According to MACE-MPA-0+D3(BJ) (machine-learned potential), cadmium zinc tin oxide (CdZnSn$_{2}$O$_{6}$) [R3] has an elastic stiffness coefficient c$_{44}$ of 25.41 GPa, a polycrystalline Poisson's ratio ν (Hill average) of 0.363, a polycrystalline longitudinal sound velocity of 5.404 km/s, a S-wave velocity of the polycrystalline material of 2.507 km/s and an elastic-constant Debye temperature T$_{D}$ of 363.5 K.
According to DFT-PBE, an ultrathin sheet of GeSb$_{2}$SeTe$_{3}$ (-0.5% biaxial strain in its plane) (remark: doubtful) has an ionization potential of 4.4 eV.
At the PET-OMAD-S (machine-learned potential) level, Ni$_{2}$PAs [P-6m2] shows an average volume per atom of 13 A^3/atom.
According to GFN1-xTB (tight binding), tungsten molybdenum vanadium sulfide (W$_{2}$MoVS$_{8}$) [Pmm2] (-3% biaxial strain in the (010) plane, other dimensions held) has a calculated electronic band gap of 0.0 eV.
According to DFT-PBE, Pb2HfTiO6 [Pmm2] (+0.8% biaxial strain in the (001) plane) has a total energy per atom referenced to zero strain of 0.953 meV per atom and a mean in-plane stress (negative in compression) of 1.442 GPa.
According to PET-OMat-S (machine-learned potential), intermetallic Ir$_{3}$Cu$_{3}$Al$_{2}$ [R-3m] has an elastic stiffness coefficient c$_{11}$ of 206.8 GPa, an elastic stiffness coefficient c$_{12}$ of 236.6 GPa, an elastic stiffness coefficient c$_{13}$ of 98.32 GPa, an elastic stiffness coefficient c$_{33}$ of 350.9 GPa and an elastic stiffness coefficient c$_{44}$ of 6.51 GPa.
According to AM05, Fe5W3 [Im-3m] has a density of states N(E) averaged over approximately E$_{F}$ ± 0.2 eV of 1.089 states/eV per atom, a spin polarisation in the vicinity of the Fermi level of 35.21 % and a largest local magnetic moment (spin contribution) of 2.437 μB.
At the WC level, cobalt nickel silicide (CoNiSi$_{4}$) [P4/mmm] shows a density of states N(E) averaged over approximately E$_{F}$ ± 0.2 eV of 0.200 states/eV per atom.
At the rev-vdW-DF2 level, MoSSe [P-6m2] (+3% uniaxial strain along [11-20], other dimensions held) shows a directionally averaged hole effective mass (harmonic mean) of 0.782 mₑ, a total energy per atom referenced to zero strain of 9.425 meV per atom and an applied uniaxial stress (σ > 0 for tension) of 5.297 GPa.
At the DFT-PBE level, lanthanum iron aluminum oxide (La$_{2}$FeAlO$_{6}$) [P4/mmm] (at 4.5 GPa) shows a volumetric change of -2.220 %.
At the DFT-r2SCAN level, GeSb2Se4 [I-4m2] shows an average volume per atom of 26 A^3/atom.
According to PBE+D3, tetragonal potassium hexabromostannate has a calculated smallest direct gap of 1.136 eV.